| compound | case | method | remark | infrared intensity (per cell, summed over both in-plane directions) [km/mol] |
|---|---|---|---|---|
| adsorbate-free Si(001)-(2x1) | band of the antisymmetric Si-Cl stretch of Cl bonded to Si (one mode per cell) at the reacting site after the step SiH2Cl2(g) → SiHCl2* + H* (at the two atoms of one dimer (bare Ge and bare Ge)), 2.4 nm² cell | DFT (PBEsol) | not checked against measurements; the product may have lower forms; rough, from few k-points | 110 |